Simulation summary

decomposition of surface-bound CCCHO to surface-bound CCCO and hydrogen adatom on Rh(100) | harmonic transition-state theory on RPBE//rev-vdW-DF2 | lg(k_fwd/s⁻¹) at 200 °C 8.3 | lg(k_fwd/s⁻¹) at 300 °C 9.4 | lg(k_fwd/s⁻¹) at 400 °C 10.2 | log10 of the site-normalized backward rate constant in s⁻¹ at unit coverages, 300 °C 5.9
Langmuir–Hinshelwood step H2O* + I* → HI* + OH* on the (321) surface of Mo precovered with 6.3 I per nm², cell cross-section 1.11 nm^2 | harmonic transition-state theory on optB88-vdW//rev-vdW-DF2 (remark: the same calculation in rev-vdW-DF2 missed its lab check on clean surfaces' barriers) | log10(k_f/s⁻¹) at 200 °C, per site at unit coverages -2.4 | log10(k_f/s⁻¹) at 300 °C, per site at unit coverages 0.1 | log10(k_f/s⁻¹) at 400 °C, per site at unit coverages 1.8
reaction Ru(acac)* + H* → Ru* + Hacac* on Al/Ru-terminated RuAl(110), Hacac: acetylacetone (enol), acac: acetylacetonate | harmonic transition-state theory on rev-vdW-DF2 (remark: this method missed its lab check on barriers; the saddle is only one stage's, and another may be higher; a much lower path may exist; DFT didn't follow the whole path) | log10(k_f/s⁻¹) at 200 °C, per site at unit coverages -8.0 | log10(k_f/s⁻¹) at 300 °C, per site at unit coverages -4.4 | log10(k_f/s⁻¹) at 400 °C, per site at unit coverages -1.8 | log10 of the site-normalized backward rate constant in s⁻¹ at unit coverages, 300 °C 3.7
reaction Ir(MeCp)(cod)* → Ir(cod)* + (MeCp)* on Ir(111) precovered with 7.4 O per nm², 1.61 nm² cell, cod: 1,5-cyclooctadiene | harmonic transition-state theory on optB88-vdW//rev-vdW-DF2 (remark: the same calculation in rev-vdW-DF2 missed its lab check on clean surfaces' barriers; includes a transfer of charge that depends on the cell, and is probably overstated; DFT didn't follow the whole path; may be too fast, as any rise to the separated fragments isn't counted) | lg(k_fwd/s⁻¹) at 200 °C -1.2 | lg(k_fwd/s⁻¹) at 300 °C 1.3 | lg(k_fwd/s⁻¹) at 400 °C 3.0
CH3OH* → CH3O* + H* on Ru(0001) precovered with 2.9 PF3/nm², cell cross-section 1.02 nm^2 | harmonic transition-state theory on rev-vdW-DF2 (remark: this method missed its lab check on clean surfaces' barriers) | lg(k_fwd/s⁻¹) at 200 °C 5.5 | lg(k_fwd/s⁻¹) at 300 °C 6.8 | lg(k_fwd/s⁻¹) at 400 °C 7.7 | log10 of the site-normalized backward rate constant in s⁻¹ at unit coverages, 300 °C 1.8
MoSi2(10-11) surface reaction SiH3CH3* → SiH2CH3* + H* (hexagonal crystal structure, Si-terminated slab) | harmonic transition-state theory on r2SCAN+rVV10//rev-vdW-DF2 (remark: the same calculation in rev-vdW-DF2 missed its lab check on barriers) | lg(k_fwd/s⁻¹) at 200 °C 7.7 | lg(k_fwd/s⁻¹) at 300 °C 8.4 | lg(k_fwd/s⁻¹) at 400 °C 8.9 | log10 of the site-normalized backward rate constant in s⁻¹ at unit coverages, 300 °C -1.1 | base-10 logarithm of the reactive sticking coefficient at 300 °C -3.8
reaction AlH2(N(CH3)2)* → AlH2* + N(CH3)2* on Al/Cu-terminated η2-CuAl(001) (axes b < c < a) | harmonic transition-state theory on RPBE//rev-vdW-DF2 | lg(k_fwd/s⁻¹) at 200 °C 2.9 | lg(k_fwd/s⁻¹) at 300 °C 4.7 | lg(k_fwd/s⁻¹) at 400 °C 6.0 | log10 of the site-normalized backward rate constant in s⁻¹ at unit coverages, 300 °C 7.9 | base-10 logarithm of the reactive sticking coefficient at 300 °C -0.4
reaction Ni(iPr-dad)2* → Ni(iPr-dad)* + iPr-dad* on Al/Ni-terminated NiAl(110) precovered with 21.9 Ni per nm², 1.64 nm² cell, iPr-dad: 1,4-diisopropyl-1,4-diazabutadiene | harmonic transition-state theory on r2SCAN+rVV10//rev-vdW-DF2 (remark: the same calculation in rev-vdW-DF2 missed its lab check on clean surfaces' barriers; may include the slab's own magnetism; the barrier may be far too high, as the path may not begin at the reactant's lowest pose; the program warned about an electronic state; DFT didn't follow the whole path; may be too fast, as any rise to the separated fragments isn't counted) | lg(k_fwd/s⁻¹) at 200 °C 4.5 | lg(k_fwd/s⁻¹) at 300 °C 6.1 | lg(k_fwd/s⁻¹) at 400 °C 7.2
surface reaction CH3CHCHC_ads → CH2CHCHC_ads + H_ads on C54-type TiSi2(131) terminated by both Si and Ti atoms (axis convention a < b < c) | harmonic transition-state theory on optB88-vdW//rev-vdW-DF2 (remark: the same calculation in rev-vdW-DF2 missed its lab check on barriers) | lg(k_fwd/s⁻¹) at 200 °C 7.5 | lg(k_fwd/s⁻¹) at 300 °C 8.4 | lg(k_fwd/s⁻¹) at 400 °C 9.1 | log10 of the site-normalized backward rate constant in s⁻¹ at unit coverages, 300 °C 8.7
dissociation of adsorbed CHCC into adsorbed CH and C2 on the Al-terminated (110) surface of D0₂₃ ZrAl3 | harmonic transition-state theory on RPBE//rev-vdW-DF2 | lg(k_fwd/s⁻¹) at 200 °C -4.6 | lg(k_fwd/s⁻¹) at 300 °C -1.6 | lg(k_fwd/s⁻¹) at 400 °C 0.6 | log10 of the site-normalized backward rate constant in s⁻¹ at unit coverages, 300 °C 2.8
reaction cyclo[CH2CH2CH2CH2CH2]* → cyclo[CH2CH2CH2CH2CH]* + H* on Si-terminated HfSi(210) (axes b < c < a) | harmonic transition-state theory on RPBE//rev-vdW-DF2 | lg(k_fwd/s⁻¹) at 200 °C -0.9 | lg(k_fwd/s⁻¹) at 300 °C 1.3 | lg(k_fwd/s⁻¹) at 400 °C 2.9 | log10 of the site-normalized backward rate constant in s⁻¹ at unit coverages, 300 °C 9.8 | base-10 logarithm of the reactive sticking coefficient at 300 °C -16.1
reaction ScCp2Cl* → ScCp2* + Cl* on Sc/Si-terminated ScSi(010) (axes c < a < b) | harmonic transition-state theory on rev-vdW-DF2 (remark: this method missed its lab check on barriers) | lg(k_fwd/s⁻¹) at 200 °C 9.8 | lg(k_fwd/s⁻¹) at 300 °C 10.3 | lg(k_fwd/s⁻¹) at 400 °C 10.6 | log10 of the site-normalized backward rate constant in s⁻¹ at unit coverages, 300 °C 9.1 | base-10 logarithm of the reactive sticking coefficient at 300 °C 0.0
reaction AlCpCl* → Al(Cp)* + Cl* on Al/Cu-terminated θ-CuAl2(101) | harmonic transition-state theory on RPBE//rev-vdW-DF2 | lg(k_fwd/s⁻¹) at 200 °C 12.6 | lg(k_fwd/s⁻¹) at 300 °C 12.6 | lg(k_fwd/s⁻¹) at 400 °C 12.5 | log10 of the site-normalized backward rate constant in s⁻¹ at unit coverages, 300 °C 10.8